DFT results

crystal	space group	system	functional	result
Al2Au2LaZn	C2/m, monoclinic	gallium-for-gold substitution, 1 out of 8	DFT (PBEsol)	substitution energy E_sub 0.43 eV
(010) CaIn2Ni2 surface	C2/m, monoclinic	11.9 Å thick layer	TM	E_vac − E_F 3.78 eV
(100) SnTi2Zn surface	I4/mmm, tetragonal	4.0 Å thick layer	r2SCAN+D3(BJ)	average DOS within approximately ±0.2 eV of the Fermi level 1.768 states/eV per atom
AlCTi2 MAX phase	P6_3/mmc, hexagonal	bismuth-for-titanium substitution, 1 out of 16	hybrid DFT (HSE06)	substitution energy E_sub 5.64 eV
Sc6In2N	Fm-3m	(111) surface, 5.1 Å film	hybrid DFT (HSE06)	average DOS within approximately ±0.2 eV of the Fermi level 1.133 states/eV per atom
Hf2Zn2Ga	P4/mbm	Sn substituting for Ga, 1 in 6	MACE-MPA-0 (machine-learned potential)	substitution energy E_sub 0.17 eV
Mg5ZnGa4	P4/mmm	-	rMS-RPBEl	computed band gap 0.00 eV
LaRh4Si4Y	P4/mmm, tetragonal	neutral vacancy on the yttrium sublattice, 40-atom host supercell	HSE12s	average DOS within approximately ±0.4 eV of the Fermi level 0.325 states/eV per atom